* Sc3HfZr2 (Pmmn): r²SCAN width of the hyperbolic region 0.00 eV, average imaginary part of the interband relative permittivity (800–2500 nm) 46
* ordered InSe0.5S0.5 (R3m): r²SCAN + spin-orbit coupling valence-band spin splitting 44 meV, valence-band spin-splitting coefficient α 0.25 eV Å, conduction-band spin splitting Δ_c 160 meV
* Rb2Hg2PdCl8 (C2/m): r²SCAN+rVV10 second-order elastic constant C44 6.0 GPa, second-order elastic constant C55 10.1 GPa, second-order elastic constant C66 9.0 GPa, second-order elastic constant C15 4.3 GPa, second-order elastic constant C25 1.3 GPa, second-order elastic constant C35 -0.8 GPa
* AgCrF7 (Pnma): r²SCAN conduction-band density-of-states effective mass 18 m0, CB effective density of states at 300 K 2e+21 cm^-3, energy distance to the next-lowest conduction band with the same spin orientation 0.00 eV, hole effective mass 9.7 m0, m_h* (DOS) 18 m0, effective density of states in the valence band at 300 K 1.8e+21 cm^-3